Calculated properties

* ordered K$_{0.25}$Na$_{0.25}$Li$_{0.5}$BeP [#12]: r²SCAN+rVV10 electron effective mass 0.45 m_e
* rhombohedral tungsten(IV) sulfide, [11-20]–[0001] shear strain: +2.25%: r²SCAN+D3(BJ) energy relative to the unstrained cell 0.462 meV/atom, shear stress 0.366 GPa
* ordered Mg$_{0.25}$Cd$_{0.5}$Zn$_{0.25}$Te [#25]: r2SCAN meta-GGA formation energy -0.7 eV/atom
* AlB$_{4}$N$_{5}$ [#119]: DFT (PBEsol) (remark: without LO-TO splitting) highest zone-center phonon 1189 cm-1
* mercury selenogallate [#111]: PBEsol+D3(BJ) computed band gap 0.9 eV [experiment: HgGa2Se4 (defect chalcopyrite, I-4): band gap = 1.95 eV (298 K)]
* RuNiGaSi [#47]: DFT (PBEsol) volume 12 Å³/atom
* LaIrGe [P4/nmm]: DFT (PBEsol) density of states within about 0.2 eV of the Fermi level 0.743 states/eV per atom, shear modulus (Hill average) 42.33 GPa, Young's modulus (Hill average) 107.7 GPa, elastic constant C11 179.7 GPa, elastic constant C12 79.58 GPa, elastic constant C13 47.90 GPa
* ordered Cd$_{0.6}$Hg$_{0.4}$S$_{0.6}$Se$_{0.4}$ [#160]: DFT (PBEsol) volume 26 Å³/atom